Calculated properties

We ran PBEsol+DMFT on Ni<sub>2</sub>PdPt<sub>2</sub>Ru in P4/mmm, #123 and found that its highest long-lived on-site d-electron moment in the paramagnetic (PM) phase is 0.366 Bohr magnetons, its highest instantaneous on-site magnetic moment of the d electrons is 1.614 Bohr magnetons and its mass enhancement m*/m is 1.807.

When TiAuAl in P63/mmc (+0.75% biaxial strain in the (10-10) plane) is calculated with PBEsol+DMFT, the highest long-lived on-site d-electron moment in the paramagnetic (PM) phase is 0.456 Bohr magnetons, the highest instantaneous on-site magnetic moment of the d electrons is 1.712 Bohr magnetons and the mass enhancement m*/m is 1.363.